Task: estimate the DFT-r2SCAN result for Hf2 Li1 N4 Pr1 (No. 63).
Answer: formation enthalpy -1.7 eV per atom

Q: What does r2SCAN+rVV10 give for C2H6CsNO4S2 (No. 14)?
A: The formation enthalpy is -0.7 eV per atom.

Q: What does r2SCAN+rVV10 give for P4 Si1 Sr4 (No. 137)?
A: The formation enthalpy is -1.2 eV per atom.

Task: estimate the DFT-r2SCAN result for Hf1 Ni2 Si2 (No. 129).
Answer: formation enthalpy -0.8 eV per atom

Task: estimate the DFT-r2SCAN result for Sc2Pt4InAl (P-3m1).
Answer: formation enthalpy -1.1 eV per atom

Task: estimate the r2SCAN+U result for Mo1 Nb1 O6 Sr2 (No. 225).
Answer: formation enthalpy -3.0 eV per atom

Q: What does DFT-r2SCAN give for Ca2 In5 Pt3 (No. 36)?
A: The formation enthalpy is -0.8 eV per atom.

Task: estimate the DFT-r2SCAN result for Au1 Mg2 Zn1 (No. 225).
Answer: formation enthalpy -0.4 eV per atom

Task: estimate the r2SCAN+rVV10 result for Pb2 Rb2 Se1 Te2 (No. 12).
Answer: formation enthalpy -0.8 eV per atom

Q: What does DFT-r2SCAN give for O4 Pt1 Ru1 (No. 65)?
A: The formation enthalpy is -0.9 eV per atom.

Q: What does DFT-r2SCAN give for Mn1 Pd1 Se4 V1 (No. 8)?
A: The formation enthalpy is -0.7 eV per atom.

Task: estimate the DFT-r2SCAN result for NdAl3(BO3)4 (neodymium aluminum borate) (No. 15).
Answer: formation enthalpy -3.1 eV per atom

Task: estimate the DFT-r2SCAN result for Ge1 Ni1 Pt1 Rh1 (No. 69).
Answer: formation enthalpy -0.3 eV per atom

Q: What does DFT-r2SCAN give for Ge4 Pt3 V1 Y2 (No. 115)?
A: The formation enthalpy is -0.9 eV per atom.

Q: What does DFT-r2SCAN give for Au1 Hf1 Pd1 Rh1 (No. 47)?
A: The formation enthalpy is -0.8 eV per atom.

Q: What does DFT-r2SCAN give for ZrMnB4 (Pbam)?
A: The formation enthalpy is -0.7 eV per atom.

Task: estimate the DFT-r2SCAN result for Mg2 Pt9 Rh1 (No. 123).
Answer: formation enthalpy -0.4 eV per atom

Q: What does DFT-r2SCAN give for Ca2AgBiS4 (Fmm2)?
A: The formation enthalpy is -1.4 eV per atom.

Task: estimate the DFT-r2SCAN result for C1 Ga1 Mo1 V1 (No. 164).
Answer: formation enthalpy -0.3 eV per atom

Q: What does r2SCAN+rVV10 give for H1 Rb1 S3 (No. 4)?
A: The formation enthalpy is -0.5 eV per atom.

Q: What does r2SCAN+rVV10 give for La6 N1 S2 Se3 (No. 12)?
A: The formation enthalpy is -2.2 eV per atom.

Task: estimate the DFT-r2SCAN result for Ir4 La3 Zr7 (No. 12).
Answer: formation enthalpy -0.6 eV per atom

Task: estimate the r2SCAN+rVV10 result for Ag2 Br3 Na1 (No. 139).
Answer: formation enthalpy -0.9 eV per atom

Task: estimate the DFT-r2SCAN result for Mg2TeS4 (Fdd2).
Answer: formation enthalpy -0.9 eV per atom

Q: What does DFT-r2SCAN give for Al4 Mn1 Ni5 (No. 123)?
A: The formation enthalpy is -0.6 eV per atom.

Q: What does r2SCAN+U give for NiF3 (C2)?
A: The formation enthalpy is -1.8 eV per atom.

Q: What does DFT-r2SCAN give for Al1 Pt1 Zr4 (No. 97)?
A: The formation enthalpy is -0.6 eV per atom.

Task: estimate the DFT-r2SCAN result for ordered Sc3.5In1.5N (No. 65).
Answer: formation enthalpy -1.1 eV per atom

Q: What does DFT-r2SCAN give for As1 Bi12 O20 (No. 197)?
A: The formation enthalpy is -1.3 eV per atom.

Q: What does DFT-r2SCAN give for Mg2Au6Zn (P42/mnm)?
A: The formation enthalpy is -0.4 eV per atom.

Task: estimate the r2SCAN+rVV10 result for Be(IO3)2 (C2/c).
Answer: formation enthalpy -0.9 eV per atom

Task: estimate the DFT-r2SCAN result for CmCd3P3 (P63/mmc).
Answer: formation enthalpy -0.6 eV per atom